DFT results

| compound | system | theory | remark | ²H quadrupolar coupling constant (C_Q) [MHz] | EFG asymmetry parameter η |
|---|---|---|---|---|---|
| a-InGaZnO4 | H atom (neighbours Zn at 1.67 Å (which has 3 O), Zn at 1.73 Å (3 O); nearest O at 2.47 and 2.55 Å) at interstitial H (charge -1; as H on metal; nearest metals Zn at 1.7 Å, Zn at 1.7 Å, Zn at 2.6 Å, Zn at 2.8 Å and Zn at 3.3 Å) | r2SCAN | such values missed their lab check, which had only other elements; a learned potential made the glass; usually not the lowest form at this charge; includes a lasting rearrangement of the glass | 0.070 | 0.16 |